First-principles data

- tetragonal rutile O2Sn, Mn substitutional on Sn, ground-state structure at each charge state q: hybrid DFT (HSE06) (remark: the supercell may bias an open shell's anisotropy; not checked against measurements) lowest principal value of the elastic dipole tensor for q = +1, E_F = E_VBM (positive = expansive) -12.1 eV, intermediate principal value of the elastic dipole tensor (positive = expansive) for charge state +1, Fermi level at the VBM -11.3 eV, P_max(q = +1, E_F = E_VBM), largest eigenvalue of the elastic dipole tensor (positive = expansion) -6.1 eV